(10-1) monoclinic BeGa2I4 surface (No. 4), against: Si by band alignment (HSE06, as a correction to r2SCAN+rVV10) => CBO vs Si (HSE06, most stable facet) 1.56 eV, HSE06 valence band offset E_v(Si) − E_v(material) for the most stable surface 0.27 eV, HSE06 carrier barrier min(ΔE_c, ΔE_v) from Si 0.27 eV